Calculated properties

1. GaMe3 adsorbed on bare anatase TiO2(101), coverage 0.86 per nm², intact: r²SCAN+rVV10 energy cost of deforming the surface to its adsorbed geometry 0.19 eV, molecular deformation energy on adsorption 0.23 eV, interaction energy of the deformed adsorbate and surface -1.55 eV, dispersion component of the adsorption energy from the nonlocal correlation functional -0.41 eV
2. H2O adsorbed on silanol-terminated α-quartz SiO2(0001), 9.7 geminal Si–OH nm⁻², coverage 0.70 per nm², intact: r²SCAN+rVV10 energy cost of deforming the surface to its adsorbed geometry 0.27 eV, molecular deformation energy on adsorption 0.01 eV, interaction energy of the deformed adsorbate and surface -0.81 eV, dispersion component of the adsorption energy from the nonlocal correlation functional -0.07 eV, adsorption-induced change in zero-point energy 0.10 eV, highest normal-mode wavenumber of the adsorbate in the harmonic approximation 3864 cm⁻¹
3. C2H6 adsorbed on bare Cu2O(111), coverage 0.81 per nm², intact: r²SCAN+rVV10 energy cost of deforming the surface to its adsorbed geometry 0.18 eV, molecular deformation energy on adsorption 0.06 eV, interaction energy of the deformed adsorbate and surface -0.73 eV, dispersion component of the adsorption energy from the nonlocal correlation functional -0.22 eV
4. graphene-adsorbed F2 (free-standing sheet, no substrate), coverage 0.77 per nm², intact: r²SCAN+rVV10 (remark: at best metastable, as a reacted form is lower in r2SCAN+rVV10) energy cost of deforming the surface to its adsorbed geometry 0.01 eV, molecular deformation energy on adsorption 0.42 eV, interaction energy of the deformed adsorbate and surface -0.70 eV, dispersion component of the adsorption energy from the nonlocal correlation functional -0.07 eV, adsorption-induced change in zero-point energy -0.01 eV, highest normal-mode wavenumber of the adsorbate in the harmonic approximation 466 cm⁻¹
5. Cl2 precursor or reactant on an unpassivated β-Ga2O3(010) surface, coverage 0.73 per nm², intact: r²SCAN+rVV10 (remark: the surface is metastable, as it has a lower form; at best metastable, as a reacted form is lower in r2SCAN+rVV10) energy cost of deforming the surface to its adsorbed geometry 0.24 eV, molecular deformation energy on adsorption 0.10 eV, interaction energy of the deformed adsorbate and surface -1.22 eV, dispersion component of the adsorption energy from the nonlocal correlation functional -0.21 eV, adsorption-induced change in zero-point energy 0.03 eV, highest normal-mode wavenumber of the adsorbate in the harmonic approximation 405 cm⁻¹
6. AlEt3 adsorbed on hydroxylated rutile SnO2(110), with 4.7 terminal OH and 4.7 bridging OH per nm², coverage 0.78 per nm², intact: r²SCAN+rVV10 (remark: the gap nearly closes, so it's sensitive to the cell and method; at best metastable, as a reacted form is lower in r2SCAN+rVV10) energy cost of deforming the surface to its adsorbed geometry 0.44 eV, molecular deformation energy on adsorption 0.44 eV, interaction energy of the deformed adsorbate and surface -2.38 eV, dispersion component of the adsorption energy from the nonlocal correlation functional -0.51 eV
7. thiophene adsorbed on Ru(0001), with a full layer of H in fcc hollows, coverage 0.99 per nm², intact: r²SCAN+rVV10 energy cost of deforming the surface to its adsorbed geometry 0.00 eV, molecular deformation energy on adsorption 0.00 eV, interaction energy of the deformed adsorbate and surface -0.54 eV, dispersion component of the adsorption energy from the nonlocal correlation functional -0.38 eV
8. iPrOH adsorbed on AlN(0001), with NH2 on three in four of the top Al atoms and NH3 on the rest, coverage 1.00 per nm², intact: r²SCAN+rVV10 (remark: the slab has an unscreened polarization field) energy cost of deforming the surface to its adsorbed geometry 0.06 eV, molecular deformation energy on adsorption 0.02 eV, interaction energy of the deformed adsorbate and surface -0.60 eV, dispersion component of the adsorption energy from the nonlocal correlation functional -0.22 eV
9. adsorbed O3 on a fluorinated α-Al2O3 (0001) surface carrying 15.3 bridging F atoms per nm², coverage 0.73 per nm², intact: r²SCAN+rVV10 energy cost of deforming the surface to its adsorbed geometry 0.00 eV, molecular deformation energy on adsorption 0.00 eV, interaction energy of the deformed adsorbate and surface -0.21 eV, dispersion component of the adsorption energy from the nonlocal correlation functional -0.13 eV, adsorption-induced change in zero-point energy 0.02 eV, highest normal-mode wavenumber of the adsorbate in the harmonic approximation 1242 cm⁻¹
10. BF3/c-TaN(100), clean surface, distorted, coverage 0.65 per nm², intact: r²SCAN+rVV10 (remark: the thin slab distorts; the surface is metastable, as it has a lower form) energy cost of deforming the surface to its adsorbed geometry 0.45 eV, molecular deformation energy on adsorption 2.63 eV, interaction energy of the deformed adsorbate and surface -5.35 eV, dispersion component of the adsorption energy from the nonlocal correlation functional -0.25 eV, adsorption-induced change in zero-point energy 0.02 eV, highest normal-mode wavenumber of the adsorbate in the harmonic approximation 1255 cm⁻¹
11. SiH3Cl adsorbed on bare W(110), coverage 0.88 per nm², intact: r²SCAN+rVV10 (remark: at best metastable, as a reacted form is lower in r2SCAN+rVV10) energy cost of deforming the surface to its adsorbed geometry 0.18 eV, molecular deformation energy on adsorption 2.65 eV, interaction energy of the deformed adsorbate and surface -6.02 eV, dispersion component of the adsorption energy from the nonlocal correlation functional -0.35 eV, adsorption-induced change in zero-point energy -0.05 eV, highest normal-mode wavenumber of the adsorbate in the harmonic approximation 1677 cm⁻¹
12. H2O on clean InP(110), coverage 0.68 per nm², intact: r²SCAN+rVV10 energy cost of deforming the surface to its adsorbed geometry 0.11 eV, molecular deformation energy on adsorption 0.01 eV, interaction energy of the deformed adsorbate and surface -1.11 eV, dispersion component of the adsorption energy from the nonlocal correlation functional -0.11 eV, adsorption-induced change in zero-point energy 0.09 eV, highest normal-mode wavenumber of the adsorbate in the harmonic approximation 3560 cm⁻¹
13. SiI4 on a clean silicon (100) surface, p(2×2) reconstruction with asymmetric (buckled) dimers, coverage 0.85 per nm², intact: r²SCAN+rVV10 (remark: at best metastable, as a reacted form is lower in r2SCAN+rVV10) energy cost of deforming the surface to its adsorbed geometry 0.11 eV, molecular deformation energy on adsorption 0.08 eV, interaction energy of the deformed adsorbate and surface -1.04 eV, dispersion component of the adsorption energy from the nonlocal correlation functional -0.49 eV, adsorption-induced change in zero-point energy 0.00 eV, highest normal-mode wavenumber of the adsorbate in the harmonic approximation 402 cm⁻¹
14. CoCp(CO)2 adsorbed on bare Mo(110), coverage 0.89 per nm², intact: r²SCAN+rVV10 energy cost of deforming the surface to its adsorbed geometry 0.55 eV, molecular deformation energy on adsorption 4.54 eV, interaction energy of the deformed adsorbate and surface -9.62 eV, dispersion component of the adsorption energy from the nonlocal correlation functional -0.86 eV
15. CF3COOH adsorbate on TiN(111) with a mixed O/O-H termination (2:1) that completely fills the next-layer N sites, coverage 1.08 per nm², intact: r²SCAN+rVV10 (remark: an idealized termination) energy cost of deforming the surface to its adsorbed geometry 0.10 eV, molecular deformation energy on adsorption 0.26 eV, interaction energy of the deformed adsorbate and surface -1.44 eV, dispersion component of the adsorption energy from the nonlocal correlation functional -0.33 eV
16. NH2 adsorbed on hydroxylated bixbyite Y2O3(111), with 3.1 bridging OH per nm², coverage 0.52 per nm², intact: r²SCAN+rVV10 energy cost of deforming the surface to its adsorbed geometry 0.13 eV, molecular deformation energy on adsorption 0.01 eV, interaction energy of the deformed adsorbate and surface -0.98 eV, dispersion component of the adsorption energy from the nonlocal correlation functional -0.13 eV, adsorption-induced change in zero-point energy 0.12 eV, highest normal-mode wavenumber of the adsorbate in the harmonic approximation 3499 cm⁻¹